Computed values

At the r2SCAN on r2SCAN+rVV10 geometries level, a surface N atom (bonded to 2 H and Si, and to Al of the adsorbate; donating an H bond to N; level with the adsorbate-free surface's top heavy atom) beside intact adsorbed AlMe3 on β-Si3N4(0001) with 6.0 NH2 and 6.0 NH per nm² (coverage 0.67 per nm²) shows a Bader charge of N (ground state) of -1.72 e and a Bader charge of N (with the core hole, counting its charge) of -1.51 e.

At the transition-state theory on r2SCAN+rVV10 with RPBE's prefactor level, a single Pt adatom on Ni(110) (remark: this method missed its lab check on barriers) shows a rate per path of hopping in the easiest direction (25 °C) of 44 s⁻¹, a rate per path of hopping in the easiest direction (100 °C) of 5800 s⁻¹, a rate per path of hopping in the easiest direction (250 °C) of 1.5e+06 s⁻¹ and a rate per path of hopping in the easiest direction (400 °C) of 3.2e+07 s⁻¹.

According to r2SCAN, an In atom (bonded to 6 O; 3.47 Å from the defect) at an O vacancy holding one H (charge +1; as H on metal; the missing O was bonded to 1 In, 1 Ga and 1 Zn; nearest metals Ga at 1.6 Å, Zn at 2.1 Å, In at 2.5 Å, Zn at 3.0 Å and In at 3.6 Å) in amorphous InGaZnO4 of low density (5.24 g/cm³) (remark: such values missed their lab check, which had only other elements; a learned potential made the glass) has a quadrupole coupling C_Q of ¹¹⁵In of 194 MHz and a field-gradient asymmetry η of 0.61.

According to harmonic transition-state theory on rev-vdW-DF2, dissociation of adsorbed SiH₂F₂ into SiH₂F* and F* on Si-terminated TaSi₂(101̄2) (remark: this method missed its lab check on barriers) has a log10 of the forward rate constant in s⁻¹ (200 °C) of 6.8, a log10 of the forward rate constant in s⁻¹ (300 °C) of 7.8, a log10 of the forward rate constant in s⁻¹ (400 °C) of 8.6, a log10 of the backward rate constant in s⁻¹ (300 °C, per site at unit coverages) of 8.3 and a log10 of the reaction probability per collision from the gas (300 °C) of -2.4.

According to LAK on r2SCAN geometries, Si3Ge (P-4m2) with B on 6.25% of the Ge sites (7.5×10²⁰ cm⁻³) (ordered alloy, periodic array of neutral dopants, at the undoped r2SCAN lattice, no spin-orbit coupling) (remark: not checked against measurements) has a band velocity relative to the undoped band's (corrected for the array's band folding, at the Fermi surface) of 0.99, a spectral weight kept by the unfolded band (at the Fermi surface) of 98 %, a share of the band on B (at the Fermi surface) of 1.9 % and a share of the band on the replaced atom before doping (at the Fermi surface) of 2.1 %.

According to transition-state theory on r2SCAN+rVV10, one HCl molecule in borophosphosilicate glass with three B and two P to 14 Si (modelled as Si28B6P4O75) (at one cell's bottleneck, in a ring of 7 Si, 2 B and 9 O atoms, centred 2.1 Å from the nearest atom of the undisturbed glass, closest contact H to O 1.95 Å) (remark: not checked against measurements; the glass is a bond-switching model; for the intact gas, which may also react with the glass; the top is approximate, as no saddle converged; uncertain by an order of magnitude or more; a real film may be far more permeable) has a log10 of the permeability in mol/(m s Pa) (that cell's, dilute gas, 200 °C) of -21.1, a log10 of the permeability in mol/(m s Pa) (that cell's, dilute gas, 400 °C) of -19.2 and a log10 of the permeability in mol/(m s Pa) (that cell's, dilute gas, 900 °C) of -17.2.

According to optB88-vdW//rev-vdW-DF2, the reaction Ir(cyclo[CCHCHCHCH])(CO)2* → Ir(CO)2* + cyclo[CCHCHCHCH]* on Al/Ir-terminated IrAl(110) (remark: the same calculation in rev-vdW-DF2 missed its lab check) has an activation barrier from the adsorbed reactant of 0.93 eV.

At the rev-vdW-DF2 level, atomic H adsorbed on Mo(110) precovered with 1.1 C6H6 per nm² (1.75 nm² cell) (remark: this method missed its lab check on clean surfaces; the clean surface's cell may differ in width) shows a change in adsorption energy from the clean surface (positive if weaker) of -0.02 eV.

According to RPBE//r2SCAN+rVV10, a neutral N atom on P's site in InP (001) (clean, 2x4 mixed-dimer reconstruction) (cell cross-section 2.77 nm² parallel to the surface) (remark: r2SCAN+rVV10 missed its lab check) has a segregation energy from the seventh atomic layer to the third atomic layer (negative if favourable) of -0.21 eV and a segregation energy from the seventh atomic layer to the fifth atomic layer (negative if favourable) of -0.11 eV.

According to HSE06 on r2SCAN+rVV10 geometries, a stack of WSe2, MoSe2 and WSe2 (bottom to top) in AbA BcB CaC stacking (sites lettered from the bottom, anions in capitals, strained to a common lattice) (remark: not checked against measurements) has a computed band gap of 1.6 eV.

At the PBEsol level, perovskite SrTiO3 with 1 La for Sr and 1 Li for Sr in 8 formula units (lowest arrangement found, stress-free, space group Amm2, pseudocubic axes a ≤ b ≤ c, single domain at 0 K and fixed strain) (remark: the same calculation in r2SCAN+rVV10 missed its lab check; the cell is polar, so this may be a frozen ferroelectric's response; omits the quantum motion that keeps real SrTiO3 non-polar) shows a lowest principal static permittivity of 48.4, a middle principal static permittivity of 84.9 and a highest principal static permittivity of 170.

According to r2SCAN (VASP), Zr replacing Ge at the coherent twin interface with (111) twin plane in Ge (Fd3̄m, No. 227) (charge state 0, relative to its bulk site) (remark: not checked against measurements; a lower structure may be missing) has a site energy (1.2 Å from the fault's middle, in hexagonal stacking) of -0.094 eV, a site energy (2.1 Å from the fault's middle, in cubic stacking) of -0.461 eV, a site energy (4.5 Å from the fault's middle, in cubic stacking) of -0.023 eV and a site energy (5.3 Å from the fault's middle, in cubic stacking) of -0.012 eV.

At the RPBE ΔSCF on r2SCAN+rVV10 geometries level, a C atom (bonded to 3 H and C) of intact adsorbed acetic acid on O(2×2)/Ru(0001) surface with hcp-site O at 1/4 ML coverage (areal coverage of 0.99 per square nanometer) (remark: not checked against measurements; the hole is probably overscreened in this small cell) shows a core-level C 1s binding-energy shift (relative to C bonded to 3 H and C in gaseous AcOH, after adding the adsorbate-free surface's work function) of -0.70 eV.

At the ωB97M-V//r2SCAN+rVV10 level, the reaction O-H* + HfCl4 → O-HfCl3* + HCl at a full inhibitor layer of butylphosphonic acid (bound by BuPO3H2 + OH* → PC4H10O3* + H2O; 4.5 per nm²), less one molecule per cell, on hydroxylated m-ZrO₂(1̄11) with 4.5 bridging OH/nm² (cell footprint 1.33 nm²) (remark: not checked against measurements; other bonds change too; the reference layer relaxed to a lower form; the separated products may be too high) shows a reaction energy (from the separated reactants to the separated products) of -0.38 eV.

At the ωB97M-V/SMD//B3LYP-D4 level, the intermediate in the aqueous oxidation of the Si-Si bond of Si(SiH3)F2-SiH3 (a cluster model of silicon) by peracetic acid (3 further explicit waters, etchant at 1 mol/L, multistep oxidation; at this point: adduct) shows a Si-Si Wiberg bond order (bond to the leaving group) of 0.90, an intrinsic atomic orbital charge on the central Si of 1.16 e, an intrinsic atomic orbital charge on the leaving Si of 0.32 e and a Si-O Wiberg bond order (new bond) of 0.44.

At the r2SCAN level, an O atom (bonded to 3 Ga; 2.80 Å from the defect) at an O vacancy (charge 0; the missing O was bonded to 2 Ga and 2 Zn; nearest metals Zn at 1.6 Å, Ga at 1.6 Å, Zn at 2.2 Å, Ga at 2.3 Å and Ga at 3.2 Å) in amorphous ternary oxide containing gallium and zinc in a mole ratio of 5 to 1 (remark: such values missed their lab check; a learned potential made the glass) shows a quadrupole coupling C_Q of ¹⁷O of 6.13 MHz and a field-gradient asymmetry η of 0.54.